MgO(111) hydroxylated with 13.1 bridging OH nm⁻², etch step *Mg + *OH + HI(g) → *Mg-I + H2O(g) (HI turning OH into H2O), simulation box with 0.91 nm² in-plane area
functional: r²SCAN+rVV10
Mg-I distance in the product between the atoms that were meant to bond: 3.43 Å